Calculated properties

Calculations on orthorhombic Sc2ZrNi4Ge2Si2 (space group Immm) with r2SCAN meta-GGA yield a L* value of 76, an a* of -3, a CIELAB b* of 3 and a CIELAB chroma C* of 5. Calculations on monoclinic La6As3P2Te (space group C2/m) with r²SCAN+rVV10 yield a volume-normalised absorption cross-section of a small spherical particle in water over 400–700 nm of 9.7 μm²/μm³ and a volume-normalised absorption cross-section of a small spherical particle in water over 700–1350 nm of 2.6 μm²/μm³. With r2SCAN meta-GGA, we obtain for orthorhombic Sr2Ni2In (space group Immm) a net magnetization of 0.03 μB per atom. Calculations on orthorhombic Ba3GaO (space group Pnma) with r²SCAN+rVV10 yield a g(EF) of 0.85 per eV per atom.